Computed values

| compound | system | functional | remark | result |
|---|---|---|---|---|
| AlH2(dmap) adsorbed on Al-terminated NiAl(100) | dmap: 1-dimethylamino-2-propoxide | rev-vdW-DF2 | - | zero-point energy change on adsorption 0.06 eV; work function change on adsorption (one adsorbate per 1.0 nm²) -1.80 eV; highest harmonic wavenumber of the adsorbate 3049 cm-1 |
| 1,5-cyclooctadiene on rhodium (100) | cod: 1,5-cyclooctadiene | rev-vdW-DF2 | - | zero-point energy change on adsorption -0.11 eV; net Bader charge on the adsorbate -0.15 e; work function change on adsorption (one adsorbate per 1.16 nm²) -0.96 eV; highest harmonic wavenumber of the adsorbate 2964 cm-1 |
| SiCl₂F₂ on Si/Ti-terminated Ti₅Si₃(0001) | - | rev-vdW-DF2 | the program warned about an electronic state | zero-point energy change on adsorption -0.01 eV; net Bader charge on the adsorbate -1.27 e; work function change on adsorption (one adsorbate per 1.44 nm²) 0.50 eV; highest harmonic wavenumber of the adsorbate 837 cm-1 |
| Al(acac)I2 adsorbed on Al-terminated Ni2Al3(10-11) | acac: acetylacetonate | rev-vdW-DF2 | some starts fell apart, so it may be short-lived | zero-point energy change on adsorption -0.05 eV; net Bader charge on the adsorbate -1.89 e; work function change on adsorption (one adsorbate per 1.93 nm²) -0.01 eV; highest harmonic wavenumber of the adsorbate 3062 cm-1 |